Q: What does r2SCAN+rVV10 give for As4Be2GeSi [No. 82]?
A: The calculated density is 4.53 g/cm3, the E_hull (compound itself excluded from the hull) is 0 meV/atom and the cohesive energy (E_coh) is 3.88 eV/atom.